formula  space group  method  formation energy [eV per atom]
LiKCsBr3  Cmcm, no. 63  r2SCAN+rVV10  -1.90
Ir2RhBa8  C2/m, no. 12  r2SCAN+rVV10  -0.14
CrRb2I6  Fm-3m, no. 225  r2SCAN+U+rVV10  -0.98
Sc2Y  C2/m, no. 12  r2SCAN meta-GGA  0.04
SrCaCd2Pb2  P3m1  r2SCAN meta-GGA  -0.54
PaMgKTe3  P21/m, no. 11  r2SCAN+rVV10  -1.06
Cs4Y3NpS8  R-3m  r2SCAN+rVV10  -2.11
Mn4GaC2P  P-6m2  r2SCAN meta-GGA  -0.18